Computed values

MgZn2In2O6 [R3m, #160]; DFT-LDA; electron effective mass: 0.19 m_e
K2AcLaSe4 [P2/m]; GGA-PBEsol (remark: doubtful); electron effective mass: 0.60 m_e
MgMnCu4Si2S8 [Pm, #6]; GGA-PBEsol (remark: doubtful); electron effective mass: 3.09 m_e
BaZn2P2 [P-3m1]; GGA-PBEsol; electron effective mass: 0.34 m_e
Li2TiSe3 [Imm2]; optB88-vdW (remark: doubtful); electron effective mass: 1.83 m_e
MgSiAsP [I212121]; AK13; electron effective mass: 0.51 m_e
Zn4STe3 [P3m1, #156]; HLE17; electron effective mass: 0.20 m_e
NaLiRb2S2 [C2, #5]; PBEsol+D3(BJ); electron effective mass: 0.29 m_e
RbNaTeI6 [P312, #149]; PBEsol+D4; electron effective mass: 0.85 m_e
SrHfP2O8 [C2/m, #12]; GGA-PBEsol; electron effective mass: 1.49 m_e
Sr2LaFeO6 [Fm-3m, #225]; vdW-DF2 (remark: not the ground state; doubtful: the gap is so narrow that the bands may be inverted); electron effective mass: 1.11 m_e
Ba2SrSO6 [Fm-3m]; r²SCAN; electron effective mass: 0.53 m_e